First-principles data

Compound & Space group & System & Theory & Result \\
\hline
AlSiGeTaO8 & I-4m2 & (001) biaxial strain, ε = -0.5% & PET-OMat-S (machine-learned potential) & energy relative to the unstrained structure 0.640 meV/atom; average in-plane normal stress (+ tensile, − compressive) -2.022 GPa \\
ordered MgGe0.5Sn0.25Si0.25N2 & P1 & shear strain of +2.25% between the [001] and [100] directions & PET-MAD-S 1.6 (machine-learned potential) & energy relative to the unstrained structure 1.739 meV/atom; shear stress component 2.087 GPa \\